DFT results

Compound; Symmetry; Theory; Magnetic moment per atom [Bohr magnetons per atom]
RbNiBiF6; Imma; PBE+U; 0.00